Simulation summary

Si (Ia-3), (001) surface, 13.3 Å film, hydrogen-capped; DFT-r2SCAN; slab thickness between the outermost non-H nuclei 11.12 Å; smallest separation between two non-hydrogen atoms 2.306 Å
AsSSbTe2 (R3m, no. 160), 2D sheet, 3-layer stack; PBE0@PBE; calculated minimum vertical band gap 1.208 eV
Ca2O6SnTi (P4/mmm, no. 123); MACE-MPA-0+D3(BJ) (machine-learned potential); average volume per atom 12.4 Å^3/atom
pyrite-type palladium diarsenide (001) surface, slab thickness = 8.9 Å; DFT-PBE; work function Φ 4.69 eV